Crystal & Space group & Case & Theory & Remark & Result \\
\hline
Y16SnRu15O48 (yttrium tin ruthenium oxide) & No. 2 & - & r2SCAN & - & calculated band gap Eg 0.0 eV \\
LaCu6Si2 (lanthanum copper silicide) & No. 123 & - & r2SCAN & - & magnetic moment 0.0 μB/atom \\
Hg3ZnSe4 (mercury zinc selenide) & No. 121 & - & HSE06 & - & calculated smallest direct gap 0.39 eV; calculated band gap in the presence of spin-orbit coupling 0.26 eV \\
RbHgSbSe3 & P21/c & (011) surface & r²SCAN+rVV10 & - & surface energy 0.4 J/m² \\
La3AlSe6 (lanthanum aluminum selenide) & No. 36 & - & r2SCAN & - & ρ_calc 5.15 g cm⁻³; energy relative to competing phases 6 meV/atom; cohesive energy 5.09 eV atom⁻¹ \\
Cu2HgGeTe2S2 & No. 42 & - & HSE06 & - & calculated band gap Eg 0.4 eV \\
Sc-Zr-In compound ScZr2In & No. 123 & - & r²SCAN+rVV10 & - & magnetic moment 0.0 μB/atom \\
zircon-type tantalum borate & - & - & r2SCAN & without LO-TO splitting & top zone-centre optical mode 1003 cm⁻¹ \\
Sc7SiS5 & No. 63 & - & r2SCAN & - & ρ_calc 3.48 g cm⁻³; energy relative to competing phases 15 meV/atom; cohesive energy 5.45 eV atom⁻¹; electronic DOS g(EF) 0.63 per eV per atom \\
RbCu2TaSe4 & Ama2 & - & r2SCAN & - & bulk modulus 22 GPa \\
B2S2O9 & No. 5 & - & HSE06 & - & calculated smallest direct gap 9.37 eV \\
L12 TaIr3 & - & - & r2SCAN & - & magnetic moment 0.0 μB/atom \\
AgGa5Se8 (silver gallium selenide) & No. 38 & - & r²SCAN+rVV10 & - & magnetic moment 0.0 μB/atom \\
Zr5Sb3 (zirconium antimonide) & No. 62 & - & r²SCAN+rVV10 & - & mean atomic volume 23 Å³ per atom \\
SiAs4Se8 & P-1 & - & r²SCAN+rVV10 & - & shear modulus 8 GPa; elastic modulus (E) 21 GPa \\
CaYO2(O2) & No. 8 & - & r²SCAN, with HSE06's ε∞ & - & static dielectric constant κ 9 \\